In-Ga-Zn oxide (amorphous, 1:1:2 metal atomic ratio), O atom (neighbours Ga at 1.83 Å (which has 4 O), Ga at 1.85 Å (4 O), Zn at 2.14 Å (4 O); 3.19 Å from the defect) at an O vacancy (charge 0; the missing O was bonded to 1 In and 2 Zn; nearest metals Zn at 1.9 Å, Zn at 2.0 Å, Ga at 2.7 Å, In at 2.7 Å and Zn at 3.5 Å)
functional: HSE06 on r²SCAN geometries
remark: such values missed their lab check; a learned potential made the glass
quadrupole coupling C_Q of ¹⁷O: 5.62 MHz
field-gradient asymmetry η: 0.48

Mo(110), with half a layer of O in threefold hollows (2×1), one impact of a neutral 50 eV Ar atom, incident along the normal, on a line that passes 0.72 Å from O 1.1 Å above the top and 0.97 Å from Mo 0.1 Å below the top, slab at 0 K
functional: r²SCAN molecular dynamics
remark: one trajectory, not a mean
kinetic energy of the atoms that stay (at the run's end, after 427 fs): 8.07 eV
gain in potential energy (at the run's end, after 427 fs): 8.03 eV
energy carried off by the damping that stands for the surrounding solid (at the run's end, after 427 fs): 26.98 eV

α-Al₂O₃ (R3̄c), Ni_Al, charge -2, spin 1/2, about C1 symmetry, nucleus: O with 3 Al at 1.78 to 1.87 Å, 2.37 Å from the atom with the most spin
functional: r²SCAN on HSE06 geometries
quadrupole coupling eQVzz/h of ¹⁷O: 2.92 MHz
net spin on the atom (in its Voronoi cell): 0.005 electrons

silanol-terminated SiO₂ (α-cristobalite, (101) face) with 4.9 single ≡Si–OH sites per nm², C atom (in C4H12NO3Si; bonded to 3 H and N; one of 2 alike) of the adsorbed product of the step O-SiMe2(NMe2)* + O3 → O-SiMe(NMe2)(CH2-OOOH)* (earlier: SiMe2(NMe2)2 binds at O-H and loses NMe2 as HNMe2), adsorption density 0.61 nm⁻²
functional: r²SCAN ΔSCF on r²SCAN+rVV10 geometries
remark: not checked against measurements; the product may have lower forms
core-level C 1s binding-energy shift (relative to C bonded to 3 H and N in gaseous SiMe2(NMe2)2): 0.15 eV

Au adatom on graphene, biaxial tensile strain ε = 1.5%, single-adatom limit
functional: rev-vdW-DF2
remark: the same calculation in r2SCAN+rVV10 missed its lab check on barriers
hopping diffusion barrier in the easiest direction: 0.035 eV

monoclinic HfO₂, nearest-neighbor Ba_Hf–C_O pair, charge +2, on the O site with 3 Hf at 2.04 to 2.14 Å, atom: C with 2 O at 1.30 to 1.33 Å and 2 Hf at 2.39 to 2.65 Å, part of the defect
functional: HSE06 ΔSCF on r²SCAN geometries
remark: such values missed their lab check
core-level C 1s binding-energy shift (relative to interstitial C at charge +4): -2.94 eV

gaseous YCp2(SH), name: bis(cyclopentadienyl)(sulfanyl)yttrium
functional: G0W0@ωB97X-D3(BJ)//ωB97X-D3(BJ)
remark: not checked against measurements
binding energy of occupied level 1 (counted from the highest, with levels of like energy grouped): 8.7 eV
binding energy of occupied level 2 (counted from the highest, with levels of like energy grouped): 8.7 eV
binding energy of occupied level 3 (counted from the highest, with levels of like energy grouped): 8.9 eV
binding energy of occupied level 4 (counted from the highest, with levels of like energy grouped): 9.1 eV
binding energy of occupied level 5 (counted from the highest, with levels of like energy grouped): 9.3 eV
binding energy of occupied level 6 (counted from the highest, with levels of like energy grouped): 12.5 eV

hydrogen-passivated Si₀.₅Ge₀.₅(100)-2×1 surface (one H on each dimer atom), O atom (in C4H9O; bonded to C, and to Si of the surface) of reacted tBuOH (split into C4H9O (on Si) and H (on Ge)), adsorption density 0.82 nm⁻²
functional: HSE06 ΔSCF on r²SCAN+rVV10 geometries
remark: one random arrangement of the alloy; other products may be lower
core-level O 1s binding energy (from the vacuum level of the adsorbate-free surface, calibrated to one measured line): 536.07 eV

gaseous TeH(tBu), name: (tert-butyl)hydridotellurium
functional: binary-encounter-Bethe (BEB) theory on G0W0 levels//ωB97X-D3(BJ)
remark: not checked against measurements
electron-impact ionization rate coefficient (Maxwellian electrons, kT = 2 eV): 1e-15 m³/s
electron-impact ionization rate coefficient (Maxwellian electrons, kT = 3 eV): 6.1e-15 m³/s
electron-impact ionization rate coefficient (Maxwellian electrons, kT = 5 eV): 3.2e-14 m³/s
electron-impact ionization rate coefficient (Maxwellian electrons, kT = 10 eV): 1.4e-13 m³/s

the reaction Si2Cl6* → SiCl2SiCl3* + Cl* on Ni/Si-terminated NiSi(010) (axes b < a < c)
functional: RPBE//rev-vdW-DF2
remark: DFT didn't follow the whole path
energy of the transition state relative to the gas-phase reactant: 1.36 eV

bare buckled-dimer Si(100)-p(2×2) surface, band of the C-H stretch of CH3 bonded to N (mixed with the antisymmetric C-H stretch of CH3 bonded to N; the higher in wavenumber of 2 such; one mode per cell) at the reacting site after the step HfCp(NMe2)3 → Hf(C5H5)(NMe2)2* + NMe2*, 1.2 nm² per periodic cell
functional: rev-vdW-DF2
remark: the product may have lower forms
harmonic wavenumber: 2898 cm-1

4H-SiC, nearest-neighbor F_C–Ti_Si pair, charge-state-specific ground-state geometry
functional: HSE06
remark: not checked against measurements
change in formation energy at a hydrostatic volume change of -1.5% (charge +3, Fermi level at the valence band top): 172 meV
change in formation energy at a hydrostatic volume change of +1.5% (charge +3, Fermi level at the valence band top): -173 meV
change in formation energy at -2% biaxial strain in the (001) plane (charge +3, Fermi level at the valence band top): 699 meV
change in formation energy at +2% biaxial strain in the (001) plane (charge +3, Fermi level at the valence band top): -242 meV
change in formation energy at -1% strain under uniaxial stress along [100] in the most favourable orientation (charge +3, Fermi level at the valence band top): 273 meV
change in formation energy at +1% strain under uniaxial stress along [100] in the most favourable orientation (charge +3, Fermi level at the valence band top): -3 meV